We ran r2SCAN+rVV10 on Cs₄TlCa₃Br₁₂ (space group Im3̄m, no. 229) and found that its shortest Ca–Br bond length is 2.81 angstrom, its shortest Tl–Br bond length is 2.88 angstrom and its shortest Cs–Br bond length is 4.02 angstrom. When CsBaPO₄ (space group P2₁/m, no. 11) is calculated with r2SCAN meta-GGA, the shortest P–O bond length is 1.54 angstrom, the shortest Ba–O bond length is 2.70 angstrom and the shortest Cs–O bond length is 3.05 angstrom. When CsCuAm2Se4 (space group Cmcm) is calculated with r2SCAN+rVV10, the shortest Cu–Se bond length is 2.42 angstrom, the shortest Am–Se bond length is 2.88 angstrom and the shortest Cs–Se bond length is 3.46 angstrom. When Sr₂Ag₆ZnIn (space group C2/m, no. 12) is calculated with r2SCAN meta-GGA, the shortest Ag–Zn bond length is 2.60 angstrom, the shortest Ag–In bond length is 2.77 angstrom and the shortest Sr–Ag bond length is 3.36 angstrom. We ran r2SCAN meta-GGA on CaEu₄F₁₀ (space group Immm, no. 71) and found that its shortest Ca–F bond length is 2.37 angstrom and its shortest Eu–F bond length is 2.49 angstrom. When CdCoP₂O₇ (space group P1, no. 1) is calculated with r2SCAN+U, the shortest P–O bond length is 1.51 angstrom, the shortest Co–O bond length is 2.08 angstrom and the shortest Cd–O bond length is 2.21 angstrom. We ran r2SCAN meta-GGA on DyNi₄As₂ (space group P4₂/mnm, no. 136) and found that its shortest Ni–As bond length is 2.38 angstrom and its shortest Dy–As bond length is 2.87 angstrom. When MnPd₄ (space group I4/m, no. 87) is calculated with r2SCAN meta-GGA, the shortest Mn–Pd bond length is 2.75 angstrom and the smallest palladium–palladium separation d_min is 2.75 angstrom. When Y₂ZnGa₃ (space group Fmmm, no. 69) is calculated with r2SCAN meta-GGA, the shortest Zn–Ga bond length is 2.47 angstrom and the shortest Y–Ga bond length is 3.12 angstrom. When LaAg₆Zn₆ (space group Immm, no. 71) is calculated with r2SCAN meta-GGA, the smallest zinc–zinc separation d_min is 2.56 angstrom, the shortest Ag–Zn bond length is 2.69 angstrom, the smallest silver–silver separation d_min is 2.75 angstrom and the shortest La–Ag bond length is 3.22 angstrom. We ran r2SCAN meta-GGA on Y₅TaN₆ (space group C2/m, no. 12) and found that its shortest Ta–N bond length is 2.22 angstrom and its shortest Y–N bond length is 2.38 angstrom. We ran r2SCAN meta-GGA on AgSn₄ (space group P4/nbm, no. 125) and found that its shortest Ag–Sn bond length is 2.92 angstrom.